With DFT-r2SCAN, we obtain for ZnO:Ce (P6₃mc) with [Ce] = 8.8×10²⁰ cm⁻³ (2.08% of Zn sites) (periodic array of neutral dopants, undoped r2SCAN lattice, site symmetry m, no SOC) (remark: not checked against measurements; another form is close in energy, and other methods may prefer it; the relaxation didn't fully converge) a mean energy of the lowest majority-spin Ce f level in the conduction band (above the valence band edge) of 2.22 eV, a bottom of the lowest majority-spin Ce f level in the conduction band (above the valence band edge) of 2.21 eV, a top of the lowest majority-spin Ce f level in the conduction band (above the valence band edge) of 2.23 eV, a filling of the lowest majority-spin Ce f level in the conduction band of 92 % and a share on Ce of the lowest majority-spin Ce f level in the conduction band of 96 %.